AgSeF₆ (Fm3̄m) (on the lattice of AgTeF6) was studied in PET-MAD-S 1.6 (machine-learned potential) (remark: without LO-TO splitting), where its maximum zone-center phonon frequency (no LO-TO splitting) equals 466 cm^-1.

Within HISS+SOC, ZnAu2Sn (Fm-3m) (remark: without LO-TO splitting) is found to have a maximum zone-center phonon frequency (no LO-TO splitting) of 98 cm^-1.

Within DFT-HSE06, LaPdZnGe2 (I-4m2) (+1% biaxial strain in the (110) plane) (remark: without LO-TO splitting) is found to have a maximum zone-center phonon frequency (no LO-TO splitting) of 224 cm^-1.

infinite-layer NiLaO₂ (-0.8% biaxial strain in the (001) plane) was studied in DFT-HSE06 (remark: doubtful; without LO-TO splitting), where its maximum zone-center phonon frequency (no LO-TO splitting) equals 579 cm^-1.

BaPtTe6 (P-1) was studied in DFT-PBEsol (remark: doubtful: this method may have relaxed the cell to another structure than the given one; without LO-TO splitting), where its maximum zone-center phonon frequency (no LO-TO splitting) equals 180 cm^-1.

Within vdW-DF, WPbF₆ (R3̄) (remark: without LO-TO splitting) is found to have a maximum zone-center phonon frequency (no LO-TO splitting) of 531 cm^-1.

Li2BaSrP2 (P-3m1) was studied in SevenNet-l3i5 (machine-learned potential) (remark: without LO-TO splitting), where its maximum zone-center phonon frequency (no LO-TO splitting) equals 356 cm^-1.

Within DFT-PBEsol, PdAuAgIn (I-4m2) (-3.6% biaxial strain in the (100) plane, other dimensions held) (remark: without LO-TO splitting) is found to have a maximum zone-center phonon frequency (no LO-TO splitting) of 207 cm^-1.